Simulation summary

Within r2SCAN+U, MnLi5F8 (Cmmm) is found to have a volume per atom of 10 Å^3/atom. Ho2AlS (Cmcm) was studied in r2SCAN+rVV10, where its mass per unit volume equals 7.29 g/cm³, its energy above the convex hull of competing phases equals 12 meV/atom and its N(EF) equals 0.40 per eV per atom. Al2Zr3N (P4_132) was studied in r2SCAN, where its shear modulus G equals 92 GPa and its Young's modulus of elasticity equals 228 GPa. Within r2SCAN, OsMoNb2 (F-43m) is found to have a net magnetization of 0.0 μ_B/atom. Within r2SCAN, Al2CuIr (Cmme) is found to have an α²F-weighted log-average phonon energy from r2SCAN of 19.7 meV and a λep⟨(ħω)²⟩ with the r²SCAN functional of 140 meV². AuCaP (P6_3/mmc) was studied in r2SCAN, where its majority-minus-minority spin polarisation of the current equals 0.00 %, its minimum plasma frequency over all directions equals 0.49 eV, its free-carrier plasma frequency along the direction where it is highest equals 1.47 eV, its ρλ equals 210.6 10⁻¹⁶ Ω m², its best-axis ρλ product equals 160.5 10⁻¹⁶ Ω m² and its resistivity scaling figure of merit ρ0 × λ (worst axis) equals 560.9 10⁻¹⁶ Ω m². Ti5TaN6 (C2/m) was studied in r2SCAN with the coupling to phonons, where its r2SCAN Sommerfeld coefficient equals 23.61 mJ/(mol K²). Within Eliashberg theory (on r2SCAN's linear response, with PBEsol's spin-orbit correction), Na2Sn (Cmcm) is found to have a Sommerfeld coefficient γ (r2SCAN, SOC-corrected where applicable) of 3.22 mJ/(mol K²), an anisotropic Eliashberg Tc with the r2SCAN functional (incl. SOC correction, if any) of 0.5 K, an EPC constant λ (r2SCAN, SOC-corrected where applicable) of 0.45, a Tc from the isotropic Eliashberg equations using r2SCAN with any SOC correction applied of 0.4 K, a clean-limit λL (r2SCAN, SOC-corrected where applicable) of 107 nm and an intrinsic coherence length ξ0 (r²SCAN, SOC-corrected where applicable) of 1064 nm. CaSb2Te4 (R-3m) was studied in r2SCAN+rVV10, where its r2SCAN Boltzmann-transport lattice thermal conductivity κl along the best-conducting direction at room temperature equals 2.69 W/m-K. Ag2S3(001) surface (C2/c) was studied in r2SCAN, where its specific surface energy equals 0.2 J m-2. laihunite (Fe3Si2O8) was studied in r2SCAN+U with the gap of HSE06, with independent particles, where its thin-film extinction coefficient (k) at λ = 365 nm equals 0.25 and its film refractive index at 365 nm equals 2.09. BiSb3Te6 (R3m) was studied in rev-vdW-DF2, where its mass per unit volume equals 6.68 g/cm³, its energy above the convex hull of competing phases equals 3 meV/atom and its N(EF) equals 0.00 per eV per atom. BeZn3Te4 (P-43m) was studied in TASK, where its calculated min. direct gap minus Eg (TASK mGGA) equals 0.06 eV. Bi2Te3 (C2/m) was studied in HSE06 with spin-orbit coupling, where its signed inversion gap at the HSE06 level (positive if normal, negative if inverted) equals 0.26 eV, its HSE06+SOC band gap equals 0.00 eV and its HSE06 topological band gap equals 0.00 eV. As measured, ZnSiAs2 (I-42d) has a thermal conductivity of 14 W/(m K) (298 K). Within Boltzmann equation in PET-MAD, on a structure that the potential relaxed and DFT didn't, ZnSiAs2 (I-42d) (temperature: 300) is found to have a relative coherence contribution to the lattice thermal conductivity at room temperature (BTE, machine-learned potential) of 0.72 %, a 4ph share of the total scattering rate of heat-carrying phonons at room temperature (phonon BTE with an ML potential) of 10.3 %, a MFP below which phonons contribute 50% of κ_lat at room temperature (ML potential, BTE) of 252.5 nm, a phonon thermal conductivity along a at room temperature from the BTE with MLIP force constants of 25.20 W/m-K, a κL along b at room temperature (BTE, MLIP) of 25.20 W/m-K and a c-axis phonon thermal conductivity κph at room temperature (Boltzmann transport equation, MLFF) of 23.02 W/m-K. Bi2SnPr4(301) surface (I-42d) was studied in r2SCAN+rVV10, where its specific surface energy equals 1.0 J m-2. Within derived from AMSET without the carriers' screening of phonons (r2SCAN's bands fitted to HSE06's, with spin-orbit coupling), and from the phonons' Boltzmann equation (r2SCAN+rVV10), zinc-blende BeSe (F-43m) is found to have a maximum p-type thermoelectric figure of merit at 600 K (κL scaled from 300 K) of 0.0182. Within phonons at Γ and the response to a field (r2SCAN), β-Ga2O3 (C2/m) is found to have a relative permittivity εr (static, AMSET input) of 10.9 and an effective energy of the polar optical phonons of 71 meV. Within r2SCAN, In2CuAsTe2 (I-4m2) is found to have a phonon mean free path at 50% cumulative lattice thermal conductivity at room temperature (BTE, r2SCAN) of 115.0 nm and a proportion of heat-carrying phonon scattering due to four-phonon interactions in an r2SCAN BTE calculation at room temperature of 16.6 %. Zn2Cu5Ge (Pm) was studied in r2SCAN with the coupling to phonons, where its r2SCAN Sommerfeld coefficient equals 6.39 mJ/(mol K²). Fe3Zr2Ge(11-20) surface (P6_3/mmc) was studied in r2SCAN, where its specific surface energy equals 2.1 J m-2. Within r2SCAN, Sc4CoZn3 (Im-3m) is found to have a shear modulus G of 53 GPa and a Young's modulus of elasticity of 132 GPa. Within Meep, on r2SCAN, Ru2Ba3O9 (R-3c) is found to have a wire-grid polarisation extinction ratio for 365 nm light of 10.6 dB and a wire-grid polarizer transmittance at 365 nm of 71 %. Ti2MnS6 (P-3m1) was studied in r2SCAN+rVV10, where its E_f equals -1.3 eV atom⁻¹.